First-principles data

With HSEsol, we obtain for the sodium thorium silver arsenide NaThAgAs2 (P-3m1) a calculated band gap Eg of 1.39 eV.

With r²SCAN, we obtain for the (111) surface of TiAuIn (F-43m) (remark: may be polar) a γ_surf of 1.35 J/m^2.